{"formula": "AcTcO4Br", "sg": "C2/m", "xc": "r²SCAN", "energy above hull [meV/atom]": 22}
{"formula": "MgIn8Sn2", "sg": "P4/mmm", "xc": "r²SCAN", "energy above hull [meV/atom]": 109}
{"formula": "RbKBiF6", "sg": "P-31c", "xc": "r²SCAN", "energy above hull [meV/atom]": 82, "cohesive energy [eV/atom]": 3.62, "density [g/cm³]": 3.81, "formation energy with spin-orbit coupling [eV/atom]": -2.539}
{"formula": "Sm3Rh", "sg": "Pnma", "xc": "r²SCAN", "energy above hull [meV/atom]": 0.0}
{"formula": "HfCoIn5", "sg": "P4/mmm", "xc": "r²SCAN", "energy above hull [meV/atom]": 87}
{"formula": "TiWMn2", "sg": "P4/mmm", "xc": "r²SCAN", "energy above hull [meV/atom]": 44}
{"formula": "Ba4N2BrCl", "sg": "R-3m", "xc": "r2SCAN+rVV10", "energy above hull [meV/atom]": 4}
{"formula": "Cs9InO4", "sg": "I4/mcm", "xc": "r2SCAN+rVV10", "energy above hull [meV/atom]": 0.0, "cohesive energy [eV/atom]": 2.60, "states at Fermi level [per eV per atom]": 0.07, "unenhanced Sommerfeld coefficient [mJ/(mol K²)]": 2.2}
{"formula": "SrNpN3", "sg": "C2/m", "xc": "r²SCAN", "energy above hull [meV/atom]": 22}
{"formula": "Rb8I4Br3", "sg": "C2/m", "xc": "r2SCAN+rVV10", "energy above hull [meV/atom]": 34, "cohesive energy [eV/atom]": 2.80, "density [g/cm³]": 3.30, "formation energy with spin-orbit coupling [eV/atom]": -1.664}
{"formula": "NpSe2I2", "sg": "C2/m", "xc": "r2SCAN+rVV10", "energy above hull [meV/atom]": 32}
{"formula": "KCoNpN3", "sg": "P-1", "xc": "r²SCAN", "energy above hull [meV/atom]": 81}
{"formula": "Cr2Pd4Pt3", "sg": "C2/m", "xc": "r²SCAN", "energy above hull [meV/atom]": 49}
{"formula": "BaRh2In", "sg": "P6_3/mmc", "xc": "r²SCAN", "energy above hull [meV/atom]": 13}
{"formula": "In4Ga", "sg": "P-1", "xc": "r²SCAN", "energy above hull [meV/atom]": 56}
{"formula": "ordered LaGe0.5Si0.5", "sg": "C2/m", "xc": "r²SCAN", "energy above hull [meV/atom]": 14, "cohesive energy [eV/atom]": 4.98, "states at Fermi level [per eV per atom]": 0.60, "unenhanced Sommerfeld coefficient [mJ/(mol K²)]": 2.84}
{"formula": "DyVO3", "sg": "P21/c", "xc": "r2SCAN+U", "remark": "4f levels left out", "energy above hull [meV/atom]": 0.0, "density [g/cm³]": 7.76, "net moment without 4f moments [μB per formula unit]": 0.00}
{"formula": "Cr4Fe5", "sg": "I4/mmm", "xc": "r²SCAN", "energy above hull [meV/atom]": 182, "density [g/cm³]": 7.52}
{"formula": "CoP2O7", "sg": "P-1", "xc": "r2SCAN+U", "energy above hull [meV/atom]": 123, "density [g/cm³]": 3.29}
{"formula": "Sc4CN", "sg": "C2/m", "xc": "r²SCAN", "energy above hull [meV/atom]": 7, "cohesive energy [eV/atom]": 5.77, "states at Fermi level [per eV per atom]": 0.47, "unenhanced Sommerfeld coefficient [mJ/(mol K²)]": 6.72, "density [g/cm³]": 3.41}
{"formula": "CeAlH6", "sg": "R-3", "xc": "r²SCAN", "energy above hull [meV/atom]": 0.0, "cohesive energy [eV/atom]": 3.10, "density [g/cm³]": 3.91}
{"formula": "MnFe2Al3", "sg": "Pmmm", "xc": "r²SCAN", "energy above hull [meV/atom]": 2, "states at Fermi level [per eV per atom]": 0.39, "unenhanced Sommerfeld coefficient [mJ/(mol K²)]": 5.52}
{"formula": "YMgSb2", "sg": "P4/nmm", "xc": "r2SCAN+rVV10", "energy above hull [meV/atom]": 122, "cohesive energy [eV/atom]": 3.72, "states at Fermi level [per eV per atom]": 0.24, "unenhanced Sommerfeld coefficient [mJ/(mol K²)]": 2.28, "formation energy with spin-orbit coupling [eV/atom]": -0.784}
{"formula": "Ni2Pd9Zn", "sg": "P4/mmm", "xc": "r²SCAN", "energy above hull [meV/atom]": 42, "states at Fermi level [per eV per atom]": 1.02, "unenhanced Sommerfeld coefficient [mJ/(mol K²)]": 28.9}